Computed values

r²SCAN predicts that trigonal La4Cu2S3 (P-3m1) has a majority-minus-minority spin polarisation of the current of 0.0 %.

r2SCAN+rVV10 predicts that tetragonal NbSiSe (P4/nmm) has a majority-minus-minority spin polarisation of the current of 0.0 %.

r²SCAN predicts that tetragonal VFe4Al8 (I4/mmm) has a majority-minus-minority spin polarisation of the current of 36 %.

GGA-PBEsol gives trigonal Sc4Ta3N5 (P-3m1) a majority-minus-minority spin polarisation of the current of 0.0 %.

r²SCAN predicts that alpha-Sr2VO4 (I4/mmm) has a majority-minus-minority spin polarisation of the current of 100 %.

r2SCAN+rVV10 gives tetragonal LaRhSi (P4/nmm) a majority-minus-minority spin polarisation of the current of 35 %.

r²SCAN gives hexagonal SrNi5 (P6/mmm) a majority-minus-minority spin polarisation of the current of 16 %.

r²SCAN predicts that hexagonal Pa2NiAsP (P63/mmc) has a majority-minus-minority spin polarisation of the current of 0.0 %.

r²SCAN predicts that Zr3Be5Zn (P-62m) has a majority-minus-minority spin polarisation of the current of 0.0 %.

r²SCAN gives rhombohedral Pt2Te3 (R-3m) a majority-minus-minority spin polarisation of the current of 0.0 %.

r²SCAN gives hexagonal V2Be3B (P63/mmc) a majority-minus-minority spin polarisation of the current of 0.0 %.

r2SCAN+rVV10 gives tetragonal LaRuSi (P4/nmm) a majority-minus-minority spin polarisation of the current of 0.0 %.

r²SCAN gives rhombohedral AuIn2 (R-3m) a majority-minus-minority spin polarisation of the current of 0.0 %.

r²SCAN predicts that hexagonal SnNb3S6 (P6322) has a majority-minus-minority spin polarisation of the current of 0.0 %.

r²SCAN predicts that LaPt2Si (Cmcm) has a majority-minus-minority spin polarisation of the current of 0.0 %.

r²SCAN predicts that LiNi2O4 (Fd-3m) has a majority-minus-minority spin polarisation of the current of 0.0 %.

r2SCAN+rVV10 predicts that TaBS (P-3m1) has a majority-minus-minority spin polarisation of the current of 0.0 %.

r²SCAN predicts that cubic VCoGa8 (Pm-3m) has a majority-minus-minority spin polarisation of the current of 0.0 %.